As measured, Ca2Sn (Pnma) has a density of 3.47 g/cm³ (single crystal, 273 K). When dicalcium stannide (Ca₂Sn) [P6̄2m] is calculated with DFT-r2SCAN, the density is 3.40 g/cm³, the energy above competing phases is 30 meV/atom and the cohesive energy is 3.21 eV/atom. We ran LDA, by the generalised Bloch theorem on Ir₃Fe [P6₃/mmc] and found that its period of the spin spiral, by the generalised Bloch theorem is 8 Å. We ran DFT-r2SCAN on Nd₂Tb₄O₁₀ [P1̄] and found that its density is 7.91 g/cm³ and its energy above competing phases is 58 meV/atom. We ran DFT-r2SCAN on NiHf₄B [P6̄] and found that its energy of formation is -0.23 eV per atom. We ran PBEsol+DMFT at 600 K with a fixed double counting on Ni3Sn4 [C2/m] and found that its magnetic ions' share of the states at the poorer edge of the gap by DMFT, taken as 0 if there is no gap or a wide band sets it is 0.00 %. When GaMoB [Cmmm] is calculated with DFT-r2SCAN, the net moment is 0.00 μB per atom. Experiment gives TiO2 (rutile, P42/mnm) a static permittivity of 173 (single crystal, along the principal crystal axis). We ran DFT-r2SCAN on titania (TiO₂) [I4̄2d] and found that its static permittivity is 9.8. When Sc₃BiO₆ [Ia3̄] is calculated with r²SCAN+rVV10, the calculated least direct gap is 2.27 eV. When Mg3VN2Se2 [Pc] is calculated with r²SCAN+rVV10, the volume is 16.2 Å³ per atom. Measurements on AgSbS2 (phase not stated) find a band gap of 1.72 eV. We ran DFT-HSE06 on silver antimony sulfide (AgSbS₂) [C2/c] and found that its calculated band gap is 1.06 eV. When barium chloride (BaCl₂) [R3̄m] is calculated with DD-RSH-CAM with spin-orbit coupling, the calculated band gap is 8.67 eV. We ran DFT-HSE06 on YGeRuO6 [P-31c] and found that its calculated least direct gap is 2.70 eV. We ran r²SCAN+U on GdCuO3 [R-3c] and found that its net moment is 0.00 μB per atom. We ran DFT-r2SCAN on Ti₇Ge [P6̄m2] and found that its volume is 16.6 Å³ per atom. When GaIn₂AuO₅ [P3̄m1] is calculated with DFT-r2SCAN, the calculated least direct gap is 1.32 eV. When MoAl₂O₆ [P1] is calculated with DFT-r2SCAN, the density is 3.17 g/cm³ and the cohesive energy is 5.96 eV/atom. When ZnCs₂SiS₄ [C2] is calculated with DFT-HSE06, the calculated least direct gap is 4.53 eV and the calculated band gap with spin-orbit coupling is 4.50 eV. We ran DFT-r2SCAN on Sc2CoSi2 [C2/m] and found that its density is 4.25 g/cm³, its energy above competing phases is 3 meV/atom, its cohesive energy is 5.23 eV/atom and its states at Fermi level is 0.55 per eV per atom. When InCoLaO₅ [C2/c] is calculated with r²SCAN+U, the volume is 14.6 Å³ per atom. We ran r²SCANh on Ga3Al5O12 [P-1] and found that its calculated least direct gap is 6.39 eV and its energy above competing phases is 18 meV/atom. When ZnGaPO [P21] (no spin) is calculated with r²SCAN+rVV10, the volume is 16.0 Å³ per atom. We ran DFT-r2SCAN on Ru₂TiAlSr₃KO₁₂ [Fd3̄m] and found that its energy of formation is -2.52 eV per atom. We ran DFT-r2SCAN on Ca₂NaSe [R3̄m] and found that its density is 2.15 g/cm³, its energy above competing phases is 37 meV/atom, its cohesive energy is 3.07 eV/atom and its states at Fermi level is 0.31 per eV per atom. We ran derived from diffusion Monte Carlo on cohesion (with LDA's fixed nodes) and from the RPA on formation and cohesion (on r²SCAN's orbitals) on aluminium arsenate (AlAsO₄) [Cmmm] and found that its shortfall of the RPA's cohesive energy is 0.22 eV per atom.